First-principles data

TASK run on epsilon-InSe in P-6m2, Cr replacing In (site 1 of 2), 25% Cr-doped (remark: doubtful: the moment doesn't fit the electron count, so bands are partly filled on this k-mesh) finished: net spin moment of the cell = 3.51 μB, largest spin moment on one atom = 3.421 μB
PBEsol run on VMo3 in Fm-3m (remark: without LO-TO splitting) finished: highest zone-center phonon = 279 cm-1